formula; symmetry; method; result
GaCu2BSe4; I-4; DFT (r2SCAN); "mean on-site interatomic force constant (IFC) for Cu 68 N/m; mean on-site interatomic force constant (IFC) for Ga 156 N/m; mean on-site interatomic force constant (IFC) for B 176 N/m; mean on-site interatomic force constant (IFC) for Se 172 N/m"
Mn2MoP12; C2/c; DFT (r2SCAN); "mean on-site interatomic force constant (IFC) for Mo 298 N/m; mean on-site interatomic force constant (IFC) for Mn 376 N/m; mean on-site interatomic force constant (IFC) for P 232 N/m"